Calculated properties

PET-MAD-S 1.6 (machine-learned potential) predicts that Ti2TaSi2 (P4/mbm) has an atomic volume of 15.2 Å3/atom.